We ran PBEsol on the band of the antisymmetric C-H stretch of CH3 bonded to Si (5 modes per cell) at the reacting site after the step SiMe3Cl → SiMe3* + Cl* on adsorbate-free α-Al$_2$O$_3$(0001) (1.4 nm² surface cell) (remark: not checked against measurements; other bonds also changed, which the equation doesn't show; the product may have lower forms; rough, from few k-points) and found that its infrared intensity (per cell, summed over both in-plane directions) is 59 km/mol.
We ran PBEsol on r2SCAN geometries on Cr in an interstitial position (Cr$_\text{i}$) in tungsten (W) [Pm$\bar{3}$n] (remark: not checked against measurements) and found that its solution energy (against bulk Cr) is 5.63 eV.
We ran optB88-vdW//rev-vdW-DF2 on the conversion of adsorbed AlH3Cl and adsorbed RuCl3 into adsorbed RuHCl3 and adsorbed AlH2Cl on Al/Ru-terminated RuAl(110) (remark: the same calculation in rev-vdW-DF2 missed its lab check; the path may rise further; only an estimate, as no saddle converged) and found that its activation barrier from the separately adsorbed reactants is 0.06 eV.
When interstitial C next to a vacancy of Ni in Ni2Si [Pnma] (vacancy on the 4c Ni site whose nearest neighbor is Si at 2.32 Å) is calculated with PBEsol (remark: not checked against measurements), the formation energy relative to that of C's most stable site (extreme Ni-rich limit, where a native defect costs no energy) is 2.05 eV, the formation energy relative to that of C's most stable site (extreme Si-rich limit, where a native defect costs no energy) is 0.28 eV and the formation energy relative to that of C's most stable site (chemical potentials midway between their two extremes) is 0.57 eV.
We ran DD-RSH-CAM on Sr on La's site in rhombohedral LaAlO3 [R-3c] (remark: r2SCAN misplaces the host's 4f levels; a lower state may be missing; the host's gap may be too wide; this method missed its lab check) and found that its transition level above valence band (+1/-1) is 1.11 eV and its transition level below conduction band (+1/-1) is 5.30 eV.
When interstitial La in zinc-blende InP [F-43m] (in the lowest form on its migration path) is calculated with PBEsol (remark: a rival form or path lies close; the same calculation in r2SCAN missed its lab check), the relaxation volume (charge +3, Fermi level at the valence band top) is 47.8 Å³ and the relaxation volume (charge +3, Fermi level at the conduction band bottom) is 86.4 Å³.
We ran HSE06-D3(BJ)//r2SCAN+rVV10 on the reaction GeH3(g) + H* → GeH4(g) (abstraction by a radical) at a surface Ge atom on H/Ge(110) (1.36 nm² supercell) (remark: not checked against measurements) and found that its reaction energy (from the separated reactants to the separated products) is -0.58 eV, its reaction energy (from the separated reactants to the adsorbed products, before desorption) is -0.83 eV and its desorption energy of the gaseous product is 0.25 eV.
We ran LDA on r2SCAN+rVV10 geometries on an unsupported (101) slab of rutile GeO$_2$ (space group P42/mnm) containing 6 cation layers ((2×1) cell, NH-for-O substitution at a coverage of 2 per 46 Å² on each side) (remark: not checked against measurements) and found that its surface energy (mean of both faces, relative to the crystal and free NH3 and H2O at 0 K) is 1.7 J/m2, its energy relative to the bulk rutile (P42/mnm) phase and free NH3 and H2O at 0 K is 411.2 meV per cation and its energy change from the bare film (per O replaced by NH, taking up NH3 and giving off H2O, negative if favorable) is -0.343 eV.
We ran PBEsol on aluminum and tungsten co-doped HfO$_2$, monoclinic P21/c polymorph, 12.5% and 6.25% of cation sites respectively (stress-free, Hf$_{26}$Al$_4$W$_2$O$_{64}$ SQS supercell, one configuration) and found that its mean static permittivity (at fixed strain) is 19.8, its lowest principal static permittivity (at fixed strain) is 15.5, its middle principal static permittivity (at fixed strain) is 19.8 and its highest principal static permittivity (at fixed strain) is 24.0.
We ran r2SCAN on r2SCAN+rVV10 geometries on an unsupported ($\bar{1}$11) nanosheet comprising 6 cationic layers of m-Hf$_{0.5}$Zr$_{0.5}$O$_2$ (P21/c) (Hf and Zr in alternate planes, bare, doped with 1 Ta for Hf and 1 N for O per 44 Å² cell, dopants in the outermost cation layer) (remark: not checked against measurements) and found that its solution energy (taking up monoclinic TaON and giving off monoclinic HfO2) is 0.028 eV per Ta and its change on doping in the vacuum-level step (face near the dopants minus far face) is -0.26 eV.
When the transition state for gas-phase ligand exchange between W(CH$_3$)$_3$F$_3$ and Al(CH$_3$)$_3$ to give W(CH$_3$)$_4$F$_2$ and Al(CH$_3$)$_2$F (singlet PES, step 2/2) is calculated with ωB97X-D3(BJ), the magnitude of the imaginary frequency is 96 cm-1 and the total Hirshfeld charge on the first reactant's atoms is -0.13 e.
When a Ga atom (neighbours O at 1.85, 1.88 and 1.89 Å; H at 1.60 Å; nearest metal In at 3.04 Å; 1.6 Å from the defect) at an O vacancy holding one H (charge 0; as H on metal; the missing O was bonded to 2 Ga and 1 Zn; nearest metals Ga at 1.8 Å, Ga at 1.9 Å, Zn at 2.1 Å, Zn at 3.5 Å and In at 3.7 Å) in amorphous oxide with a metal composition of In:Ga:Zn = 1:4:1 is calculated with HSE06 on r2SCAN geometries (remark: a learned potential made the glass; it may ionize in a larger cell; this form is never the stable one in HSE06), the net s spin on the atom (in its PAW sphere) is 0.064 electrons, the net p spin on the atom (in its PAW sphere) is 0.048 electrons and the net d spin on the atom (in its PAW sphere) is 0.002 electrons.
We ran RPBE on r2SCAN geometries on Bi diffusion by exchange with a vacancy in nickel monoaluminide (NiAl) [Pm$\bar{3}$m] (substitutional on the Al site, paired with an Al vacancy, chemical potentials limited by the elemental phases or spontaneous vacancy formation, competing compounds neglected) (remark: the same calculation in r2SCAN missed its lab check; an upper bound; diffusion in real samples may be far faster) and found that its activation energy of diffusion with equilibrium vacancies (Ni-rich) is 2.09 eV and its activation energy of diffusion with equilibrium vacancies (Al-rich) is 3.13 eV.
We ran HISS on the Bi-Bi pair (Bi$_\text{Si}$–Bi$_\text{Si}$) in diamond cubic silicon (total magnetic moment 1 μB for q = +1 and 0 μB for q = 0) (remark: one charge is never the lowest (negative U); it has rearranged away from the named sites; the pair isn't bound at some charges; such values missed their lab check) and found that its relaxation energy (charge +1, from the geometry of charge 0) is 0.42 eV.
We ran HISS on Cu substituting for Sn (Cu$_\text{Sn}$) in rutile tin dioxide (total magnetic moment 3 μB for q = 0 and 2 μB for q = -1) (remark: the spin is unsure; such values missed their lab check) and found that its emission width at 0 K (electron capture at charge 0) is 0.52 eV.
We ran HSE06 on interstitial Zn near the a-SiO$_2$/a-InGaZnO$_4$ interface (model 2) (z = 0.7 Å into a-SiO$_2$ (z = 0 at interface 1), nearest bonded atoms 4 O at q = +2 and 4 O at q = 0) (remark: one site in one model; one charge is only metastable; includes a wider rearrangement of the stack; not converged with the cell's size; this method missed its lab check) and found that its transition level above valence band of amorphous InGaZnO4 (+2/+1) is 2.75 eV, its transition level below conduction band of amorphous InGaZnO4 (+2/+1) is -0.13 eV, its transition level above valence band of amorphous SiO2 (+2/+1) is 4.19 eV and its transition level below conduction band of amorphous SiO2 (+2/+1) is 3.29 eV.